Q: What does HISS give for Hf substituting for In (site 2 of 2) in In2Ga5P7 [Cm] (1 in 4) (remark: doubtful)?
A: The total spin moment per cell is 0.500 Bohr magnetons and the maximum local spin moment is 0.145 Bohr magnetons.

Q: What does LDA give for the (10-10) surface of Ca2PbBr6 [P-31m] (6.3 Å film)?
A: The theoretical electronic band gap is 3.24 eV.